[r2SCAN on HSE06 geometries] monoclinic hafnium oxide, (Cu_i + La_Hf) complex, charge -1, spin 1/2, about C1 symmetry, nucleus: Hf with 7 O at 2.10 to 2.26 Å and 1 Cu at 2.69 Å, 2.69 Å from the atom with the most spin (remark: this charge is never the stable one): net spin on the atom (in its Voronoi cell) = 0.095 electrons